DFT results

ordered GaTe$_{0.5}$Se$_{0.25}$S$_{0.25}$ (space group P3m1) (-2.4% uniaxial deformation along [11$\bar{2}$0], cell otherwise fixed) was studied in PBE+D3(BJ), where its average nearest-neighbor distance ⟨d$_{NN}$⟩ equals 2.485 Å, its smallest first-neighbour distance of sulfur equals 2.419 Å and its longest S–neighbour distance in the first coordination sphere equals 2.441 Å.